DFT results

compound; space group; case; theory; volume [Å³ per atom]
WAs; Pnma; -; vdW-DF-cx; 16.6
NiPtCoSi₃; Pmm2; uniaxial strain ε = -3.6% along [100]; r²SCAN; 13.5